DFT results

Q: What does perturbation theory (r2SCAN) give for Al2Te2Se (space group Cc)?
A: The optical dielectric constant (AMSET input) is 6.4.

Q: What does an optimally tuned hybrid with spin-orbit coupling give for α-Bi2O5Se?
A: The calculated electronic band gap is 4.04 eV.

Task: estimate the Boltzmann equation in r2SCAN result for Ruddlesden–Popper Sr3Ti2O7 (space group I4/mmm).
Answer: r2SCAN BTE coherent share of κ_lat at 300 K 17.27 %, r2SCAN Boltzmann-transport lattice thermal conductivity anisotropy (highest/lowest direction) at 300 K 1.96, smallest principal value of the lattice thermal conductivity tensor at 300 K from the Boltzmann transport equation with r²SCAN 2.93 W m⁻¹ K⁻¹, mean fractional phonon linewidth at T = 300 K from r²SCAN Boltzmann transport calculations 4.16 % and average lattice thermal conductivity at 300 K (r2SCAN) 4.79 W m⁻¹ K⁻¹

Task: estimate the Boltzmann equation in the hybrid HSE06, with Al's mass set to 93 result for monoclinic aluminum orthoniobate (space group No. 12) (temperature: 300, grain: 20, mass of: Al, mass: 93.0).
Answer: average lattice thermal conductivity at 300 K from the Boltzmann transport equation (HSE06, mass of one element changed) 14.37 W m⁻¹ K⁻¹, largest eigenvalue of the κl tensor at 300 K (Peierls–Boltzmann equation, HSE06, mass of one species rescaled) 16.73 W m⁻¹ K⁻¹, lattice thermal conductivity along the least conductive direction at 300 K (BTE, HSE06, atomic mass of one element changed) 12.33 W m⁻¹ K⁻¹, phonon thermal conductivity anisotropy (highest/lowest direction) at 300 K from the Boltzmann equation in HSE06, with mass substitution on one element 1.36, average isotopically pure lattice thermal conductivity at 300 K (BTE, HSE06, atomic mass of one element changed) 14.38 W m⁻¹ K⁻¹ and mean frequency-normalised phonon broadening at 300 K from HSE06 Boltzmann transport with one element's atomic mass artificially changed 1.39 %

Task: estimate the DFT (r2SCAN) result for an Ag2Pd6S(111) slab (space group No. 225).
Answer: γ_surf 1.22 J/m²

Q: What does r2SCAN with the coupling to phonons give for Cl3Ge2La4 (space group No. 164)?
A: The Sommerfeld constant γ from r2SCAN is 7.22 mJ/(mol K²).

Task: estimate the DFT (r2SCAN) result for a CaGaPd(210) slab (space group No. 62).
Answer: E_vac − EF 3.25 eV

Q: What does DFT (r2SCAN) give for Y4Ir7Ge6 (space group Im-3m)?
A: The width of the photon-energy range with indefinite permittivity is 0.00 eV, the CIELAB chroma C*ab is 5, the CIE L* is 77, the CIELAB a* is -5, the color coordinate b* is 0.9 and the smallest principal plasma frequency ħω_p is 2.52 eV.

Q: What does DFT (r2SCAN) give for Ga2Sb2Sr (space group No. 10)?
A: The κ_lat along the a axis at 300 K from the phonon Boltzmann equation in r2SCAN is 3.61 W m⁻¹ K⁻¹, the lattice thermal conductivity along the b axis at 300 K (BTE, r2SCAN) is 4.46 W m⁻¹ K⁻¹, the lattice thermal conductivity along the c axis at 300 K (BTE, r2SCAN) is 3.29 W m⁻¹ K⁻¹, the cutoff MFP giving half of the total lattice thermal conductivity at 300 K by the BTE with the r2SCAN meta-GGA is 29.7 nm, the directionally averaged lattice thermal conductivity κl at 300 K for a monoisotopic composition (Peierls–Boltzmann equation, r2SCAN) is 3.84 W m⁻¹ K⁻¹ and the four-phonon scattering fraction for heat-carrying modes at 300 K from the Boltzmann transport equation with r2SCAN is 6.9 %.

Q: What does DFT (PBEsol) give for N4ScTi3 (space group No. 221)?
A: The resistivity ρ at 300 K is 15.6 μΩ·cm.

Task: estimate the r2SCAN+rVV10 result for ordered In0.5Ga0.5As0.5P0.5 (space group No. 160).
Answer: volume 24.0 Å³ per atom

Q: What does DFT (r2SCAN) give for BaAl4 (space group I4/mmm)?
A: The r.m.s. velocity on the Fermi surface is 7.46 10⁵ m/s, the plasma frequency for light polarized along a is 4.43 eV, the plasma frequency along the b axis is 4.43 eV and the c-axis plasma frequency is 2.25 eV.

Task: estimate the r2SCAN+rVV10 result for Ba3Cd2P4 (space group No. 12) (remark: without scattering by electrons).
Answer: κ_lat along the a axis at 300 K from the phonon Boltzmann equation in r2SCAN 2.22 W m⁻¹ K⁻¹, lattice thermal conductivity along the b axis at 300 K (BTE, r2SCAN) 2.96 W m⁻¹ K⁻¹, lattice thermal conductivity along the c axis at 300 K (BTE, r2SCAN) 1.97 W m⁻¹ K⁻¹, directionally averaged lattice thermal conductivity κl at 300 K for a monoisotopic composition (Peierls–Boltzmann equation, r2SCAN) 2.42 W m⁻¹ K⁻¹ and lattice thermal conductivity along the most conductive direction at 300 K (BTE, r2SCAN) 2.96 W m⁻¹ K⁻¹

Q: What does r2SCAN+U give for CrO8STi (space group No. 143)?
A: The calculated electronic band gap is 2.34 eV.

Experiment gives GeSSe (β) a density of 3.6 g/cm³ (after shock compression).
Q: What does hybrid DFT (HSE06) give for GeSSe (space group No. 24)?
A: The calculated smallest valence-to-conduction band separation at the same k-point is 3.06 eV, the D_calc is 3.81 g/cm³ and the formation energy ΔEcp relative to the most competing phases is 31 meV per atom.

Q: What does r2SCAN, with independent particles give for B3Re7 (space group No. 186) (gap: HSE06)?
A: The thickness for OD 3 at 193 nm is 40 nm, the index of refraction of the film at 193 nm is 2.13 and the extinction coefficient κ of the film at a wavelength of 193 nm is 2.59.